Simulation summary

crystal & space group & functional & result & observed \\
\hline
trirutile Fe2LiF6 & P4_2nm, #102 & r2SCAN+U & mass density 3.82 g/cc; energy relative to the most stable decomposition products -12 meV per atom & - \\
BiCsF6 & R-3, #148 & r²SCAN & mass density 5.06 g/cc; E_coh 3.44 eV/atom & - \\
NaReO4 & I41/a & r2SCAN+rVV10 & mass density 5.68 g/cc; energy relative to the most stable decomposition products -191 meV per atom; E_coh 5.42 eV/atom & density = 5.39 g/cm³ \\
B4CS4 & I-4, #82 & r²SCAN & mass density 2.99 g/cc; energy relative to the most stable decomposition products 76 meV per atom; E_coh 5.26 eV/atom & - \\
As2PoTe2 & C2/m, #12 & r2SCAN+rVV10 & mass density 6.83 g/cc; E_coh 2.70 eV/atom & - \\
Mn2KNS & I4mm, #107 & r2SCAN+rVV10 & mass density 3.63 g/cc; energy relative to the most stable decomposition products 190 meV per atom; E_coh 3.95 eV/atom & - \\
MnMgSi2O6 & C2/c, #15 & r2SCAN+U & mass density 3.52 g/cc; energy relative to the most stable decomposition products -11 meV per atom & MnMgSi2O6 (kanoite, P21/c): density = 3.66 g/cm³ \\
ordered Ba0.25Ca0.75 & P4/mmm, #123 & r²SCAN & mass density 2.21 g/cc; E_coh 2.04 eV/atom; total density of states (TDOS) at E_F 1.58 per eV per atom & - \\
MnFeO3 & C2 & r2SCAN+U & mass density 5.18 g/cc; energy relative to the most stable decomposition products 31 meV per atom & MnFeO3 (bixbyite, Ia-3): density = 4.945 g/cm³ \\
MoCrLi2S4 & P2/m, #10 & r²SCAN & mass density 3.61 g/cc; E_coh 4.14 eV/atom & - \\
ordered Ba2NI0.2Br0.8 & R-3m, #166 & r2SCAN+rVV10 & mass density 5.36 g/cc; energy relative to the most stable decomposition products 0 meV per atom; E_coh 4.14 eV/atom & - \\
Al2NiMg & Fm-3m, #225 & GGA-PBE & mass density 3.86 g/cc; energy relative to the most stable decomposition products 265 meV per atom; E_coh 3.40 eV/atom; total density of states (TDOS) at E_F 0.46 per eV per atom & - \\
SnInNi4Mn2 & R-3m, #166 & r²SCAN & mass density 8.79 g/cc; energy relative to the most stable decomposition products 28 meV per atom; E_coh 4.07 eV/atom; total density of states (TDOS) at E_F 0.57 per eV per atom & - \\
RhNiF6 & R-3, #148 & r2SCAN+U & mass density 4.81 g/cc; energy relative to the most stable decomposition products -41 meV per atom & - \\
Np2Se4S & P4_2/nmc, #137 & r²SCAN & mass density 8.51 g/cc; energy relative to the most stable decomposition products 13 meV per atom; E_coh 4.60 eV/atom; total density of states (TDOS) at E_F 0.78 per eV per atom & - \\
Li7N2I & Fd-3m, #227 & r²SCAN & mass density 2.53 g/cc; energy relative to the most stable decomposition products 15 meV per atom; E_coh 2.83 eV/atom & - \\
NaFe4As2 & P42/mnm & r²SCAN & mass density 6.09 g/cc; energy relative to the most stable decomposition products 95 meV per atom; E_coh 3.76 eV/atom; total density of states (TDOS) at E_F 0.10 per eV per atom & - \\
Ru2AcCsO7 & P4/mmm, #123 & r²SCAN & mass density 6.77 g/cc; energy relative to the most stable decomposition products 32 meV per atom; E_coh 5.20 eV/atom & - \\
HgPdGd & P-62m, #189 & r²SCAN & mass density 11.77 g/cc; energy relative to the most stable decomposition products -40 meV per atom; E_coh 3.59 eV/atom; total density of states (TDOS) at E_F 0.63 per eV per atom & - \\
Au3CoCl6 & C2/m, #12 & r2SCAN+rVV10 & mass density 6.79 g/cc; energy relative to the most stable decomposition products 36 meV per atom; E_coh 2.97 eV/atom & - \\
Ta2CaO6 & R32, #155 & r²SCAN & mass density 7.03 g/cc; energy relative to the most stable decomposition products 80 meV per atom; E_coh 7.07 eV/atom & - \\
CrPdO4 & Imma, #74 & r²SCAN & mass density 5.05 g/cc; E_coh 4.42 eV/atom & - \\
FeMn3Hf2 & P6_3/mmc, #194 & r²SCAN & mass density 10.43 g/cc; energy relative to the most stable decomposition products 69 meV per atom; E_coh 4.65 eV/atom; total density of states (TDOS) at E_F 0.69 per eV per atom & - \\
MnFe2TiS4 & P-42m & r²SCAN & mass density 3.30 g/cc; energy relative to the most stable decomposition products 125 meV per atom; E_coh 4.51 eV/atom & - \\